{"formula": "pristine Ru(0001)", "case": "methoxo(methyl)bis(methylcyclopentadienyl)hafnium adsorbed on a full inhibitor layer of trimethoxy(propyl)silane (bound by Si(nPr)(OMe)3 → SiC6H15O3* + ½ H2; 1.9 per nm²), 1.57 nm² of surface per supercell", "xc": "r²SCAN+rVV10", "shortest distance from the molecule's H to an inhibitor's H [Å]": 2.16, "height of the precursor's Hf above the undisturbed layer's top heavy atom [Å]": 2.2, "net Bader charge of the adsorbed molecule [e]": 0.00}
{"formula": "pristine Cu(111)", "case": "pentakis(dimethylamido)tantalum adsorbed on a full inhibitor layer of acetic acid (bound by AcOH → C2H3O2* + ½ H2; 6.7 per nm²), 1.48 nm² of surface per supercell", "xc": "r²SCAN+rVV10", "shortest distance from the molecule's H to an inhibitor's H [Å]": 2.29, "height of the precursor's Ta above the undisturbed layer's top heavy atom [Å]": 4.5, "net Bader charge of the adsorbed molecule [e]": 0.00}